compound & space group & case & functional & remark & result \\
\hline
combined attack of HF and H$_3$O⁺ on a ZrF$_3$-OZr(OH)$_3$ cluster representing ZrO$_2$ with Zr–O bond rupture in aqueous medium & - & 1 M pre-complexed etchant, +3 explicit H2O, new metal-ligand bond forms first & ωB97M-V/SMD//B3LYP-D4 & this method missed its lab check; includes the metal's uptake of water; the metal may hold too few waters; forms with a further bridge, which can be much lower, were left out & G(product complex) − G(separated reactants) at 25 °C -172.7 kJ mol⁻¹ \\
(101)-oriented α-cristobalite SiO$_2$ with a single-silanol surface concentration of 4.9 × 10¹⁴ cm⁻² & - & surface O atom (bonded to Si, and to Hf of the adsorbate; 0.3 Å below the adsorbate-free surface's top heavy atom) beside the adsorbed product of the step O-Hf(OMe)3* → O-HfH(OMe)2* + H2C=O (earlier: Hf(OMe)4 monomer binds at O-H and loses OMe as MeOH), coverage = 0.61/nm2 & PBEsol ΔSCF on r2SCAN+rVV10 geometries & its lab check passed, but had no case like this; the product may have lower forms & BE(O 1s) relative to E$_{vac}$ of the surface prior to adsorption (single-line experimental calibration) 537.19 eV; ΔBE(O 1s) vs. the substrate peak -0.75 eV \\
Al-terminated γ-TiAl(110) bearing a CH$_3$O adlayer & - & slab cell with a surface area of 1.37 nm² & rev-vdW-DF2 & at best metastable in rev-vdW-DF2; may be far too high, as forms that rebuild the surface were set aside & work function at a coverage of 17.5 per nm² 3.38 eV; mean Bader charge per adsorbate at 17.5 per nm² -0.91 e \\
H interstitial in amorphous In-Ga-Zn-O (In:Ga:Zn = 5:1:3) & - & sample #5, 168 atoms & r2SCAN + transition-state theory & a learned potential made the glass; the activation energy is too high, to judge by measurements & log10 D (cm²/s) at 100 °C, q = +1 -22.3; log10 D (cm²/s) at 200 °C, q = +1 -17.6; log10 D (cm²/s) at 300 °C, q = +1 -14.5; log10 D (cm²/s) at 400 °C, q = +1 -12.3 \\
Rh_6 cluster on the clean TaC(100) surface & - & minimum-energy surface-parallel geometry & r2SCAN+rVV10 & - & r$_{min}$(Rh-Rh) within the cluster 2.78 angstrom; minimum distance to surface C atoms 1.92 angstrom; net atomic charge summed over the cluster, Bader method -1.98 e; Hirshfeld-partitioned net spin moment on the supported cluster 0.0 Bohr magnetons; adhesion energy of the cluster to the support, without cluster relaxation energy (positive = attractive) 21.03 eV \\
amorphous InGaZnO$_4$ cooled from the melt at 270 K/ps & - & O atom (bonded to 2 In and 2 Zn; 2.56 Å from the defect) at interstitial H (charge +1; as a hydroxyl; nearest metals In at 2.6 Å, In at 2.7 Å, In at 2.8 Å, Ga at 2.8 Å and Zn at 2.9 Å) & LAK on r2SCAN geometries & such values missed their lab check; a learned potential made the glass; includes a lasting rearrangement of the glass & electric quadrupole coupling constant C_Q of the O-17 nucleus 3.10 MHz \\
hydroxylated hexagonal La$_2$O$_3$(0001) surface at a coverage of 10.0 OH nm⁻² & - & surface O atom (bonded to 2 La, and to Hf of the adsorbate; 0.2 Å below the adsorbate-free surface's top heavy atom; one of 2 alike) beside the adsorbed product of the step O-H* + O-Hf(NEtMe)3* → (O)2Hf(NEtMe)2* + HNEtMe (earlier: Hf(NEtMe)4 binds at O-H and loses NEtMe as HNEtMe), coverage = 0.83/nm2 & r2SCAN ΔSCF on r2SCAN+rVV10 geometries & its lab check passed, but had no case like this; one of several forms of this termination; the surface is metastable, as it has a lower form; the substrate's O line converged slowly; the product may have lower forms & initial-state contribution to the substrate-referenced oxygen 1s binding-energy shift 0.13 eV \\
reaction H2* + F* → HF* + H* on Mo/N-terminated β-Mo2N(001) & - & - & rev-vdW-DF2 & this method missed its lab check & energy barrier measured from the isolated adsorbed reactants 1.18 eV \\
ligand-to-surface H transfer converting Ta(CH$_3$CH(CH$_2$)CH$_3$)(CH$_3$)$_3$Cl* to Ta(CH$_3$C(CH$_2$)CH$_3$)(CH$_3$)$_3$Cl* + H* on Al$_3$Ta(110) (Al-terminated) & - & - & RPBE//rev-vdW-DF2 & further bonds break past the saddle & activation barrier relative to the adsorbed reactant 1.15 eV \\
gas-phase abstraction Ir(MeCp)(cod) + OH → Ir(cyclo[CH2CH2CHCHCH2CHCHCH])(MeCp) + H2O & - & cod: 1,5-cyclooctadiene & PBE0-D3(BJ)//ωB97X-D3(BJ) & the same calculation in ωB97M-V missed its lab check on activation energies & activation enthalpy at 298 K relative to the separated reactants on the doublet surface -35.0 kJ mol⁻¹ \\
asymmetric 70.5° tilt grain boundary about [110], (0 0 1)/(-2 2 1) in bcc Mo & - & - & PBEsol & not checked against measurements & grain-boundary energy γ$_{GB}$ 1.36 J m⁻² \\
solid Ga(NMe3)H3 & - & molecular crystal, space group R3 & r2SCAN-D4//rev-vdW-DF2 & the same calculation in rev-vdW-DF2 missed its lab check on differences between like compounds; melting and decomposition are ignored; this method overstates metal-organics' vapor pressures, on average over tenfold & log10(p$_{vap}$/Pa) at -50 °C -0.4; log10(p$_{vap}$/Pa) at 0 °C 2.2; log10(p$_{vap}$/Pa) at 25 °C 3.2; log10(p$_{vap}$/Pa) at 50 °C 4.0; solid–vapour equilibrium temperature at 1 Torr 271 K \\
bare rutile TiO2(110) & - & ordered monolayer of the phosphonic acid C12H27O3P (R-PO(OH)2 → RPO3H* + H*, R = dodecyl, H* on a surface anion) & BEEF-vdW on rev-vdW-DF2 geometries & not checked against measurements; sensitive to the slab's thickness; a small difference, which magnifies errors; at one density or more, not every molecule is bonded to the surface; at one density or more, protons moved, so the layer isn't quite the equation's product & incremental reaction energy per added molecule (3.49 → 5.23 nm⁻², negative if exothermic) -0.8 eV \\
pristine Ru(0001) & - & reaction [C2H5O]* + Hf(OtBu)4 → OtBu* + [C2H5O]Hf(OtBu)3 (Hf(OtBu)4 = tetrakis(tert-butoxo)hafnium) at a full inhibitor layer of ethanol (bound by EtOH → C2H5O* + ½ H2; 5.7 per nm²), less one molecule per cell,, in-plane cell area 1.57 nm², pressure of the gas 10 Pa & transition-state theory on rev-vdW-DF2//r2SCAN+rVV10 & not checked against measurements; an unconfirmed saddle; the separated products may be too high; with estimated vibrations & log10 of the site-normalised net rate (s⁻¹) at 150 °C, parallel reactions not considered -22.5; log10 of the site-normalised net rate (s⁻¹) at 250 °C, parallel reactions not considered -19.2; log10 of the site-normalised net rate (s⁻¹) at 350 °C, parallel reactions not considered -16.9 \\
Al$_{0.67}$Sc$_{0.33}$N in the flat-layer P6_3/mmc-type hexagonal structure (planarity imposed), 2.08% of cation sites occupied by La & - & no applied stress, one SQS realization with cell contents Al$_{31}$Sc$_{16}$LaN$_{48}$ & LDA & the same calculation in HSE06 missed its lab check & computed bandgap (counting any defect levels) 1.27 eV \\
PH3 adsorbed on hydroxylated α-Al2O3(0001), with 15.3 bridging OH per nm² & - & coverage 0.73 per nm², intact & RPBE-D3//r2SCAN+rVV10 & not checked against measurements & adsorption energy, defined as E(adsorbate/surface) − E(surface) − E(free adsorbate) -0.33 eV \\
beta-Si3N4 & P63/m & Re on Si's site, net spin 2 μB at charge +1 and 1 μB at charge 0 & HISS & such values missed their lab check & FWHM at 0 K of the luminescence from electron capture by a centre of charge +1 0.49 eV; full width at half maximum of the emission band at 0 K for hole capture at charge 0 0.49 eV \\
R3m InGaZnO$_4$ with 25% of the In atoms replaced by W (3.1×10²¹ cm⁻³) & - & periodically doped crystal, Ga and Zn segregated by layer, neutral dopants, cell held at the pristine r2SCAN size and shape, no spin-orbit interaction & LAK on r2SCAN geometries & not checked against measurements; dopant states pin the Fermi level, so the carrier count is an estimate & tungsten character of the conduction band edge 15 %; energy of the minority-spin conduction band edge relative to the majority-spin edge 0.242 eV \\
pristine Pt(111) & - & reaction Hf(NMe2)4 → C8H23HfN4* + H* (by C-H scission; Hf(NMe2)4 = tetrakis(dimethylamido)hafnium) at a full inhibitor layer of bis(dimethylamino)dimethylsilane (bound by SiMe2(NMe2)2 → SiC6H17N2* + ½ H2; 1.2 per nm²), less one molecule per cell,, in-plane cell area 1.67 nm² & r2SCAN+rVV10 & - & q$_{Bader}$ of the reacting C atom at the transition state 0.24 e; q$_{Bader}$ of the reacting H atom at the transition state 0.07 e \\
Zn(C$_2$H$_5$)_ads on nickel (111) & - & - & optB88-vdW//rev-vdW-DF2 & the same calculation in rev-vdW-DF2 missed its lab check & reaction energy of formation from solid zinc, gaseous CH$_4$ and gaseous H$_2$ 0.56 eV \\
N_O in amorphous In-Ga oxide (In:Ga = 2:1) & - & oxygen site, original nearest neighbors: Ga 1.90 Å, In 2.03 Å, In 2.18 Å & DD-PBE0 & a learned potential made the glass; not checked against measurements, and a related check on crystals missed; one site in one model & reaction energy ΔE for V_O (charge 0) + ½N$_2$ → filled site (charge -1) with E$_F$ at the conduction band minimum (negative if favourable) 1.21 eV; reaction energy ΔE for V_O (charge +2) + ½N$_2$ → filled site (charge -1) with E$_F$ at the conduction band minimum (negative if favourable) 0.94 eV \\
slab model of the orthorhombic Pca21 ZrO$_2$ (001) surface (free-standing, 6 cation layers) & - & polar axis: c, cell area: 27 Å², positive face: N replaces O, negative face: H⁺ added, 1 of each per cell & r2SCAN+rVV10 & not checked against measurements; sensitive to the arrangement of H; the k-mesh can miss a band edge & ionisation energy E$_I$ on the P+ side 7.46 eV; ionization potential (IP) of the negative polar face 6.12 eV; E$_{ea}$ (positively polarised face) 4.09 eV; electron affinity (EA) on the face with negative polarisation charge 2.75 eV; computed bandgap (counting any surface states) 3.37 eV \\
the gas-phase dissociation InBr3(thf)⁻ → InBr3⁻ + THF & - & thf: tetrahydrofuran & ωB97M-V//ωB97X-D3(BJ) & not checked against measurements & 0 K dissociation energy 0.27 eV \\
3C-SiC & - & Ag-for-C substitution, +3 charge state, excluding phonon scattering by free carriers & HSE06 (partly with r2SCAN force constants) + T-matrix and Boltzmann transport & the same calculation in r2SCAN missed its lab check on dopants that give free carriers; the defect's scattering is probably a little low; rough, as it's largely extrapolated to long waves; from a small supercell, whose images affect the defect strongly & phonon thermal conductivity at 300 K and a defect density of 1 × 10²¹ cm⁻³ 39.8 W/m·K \\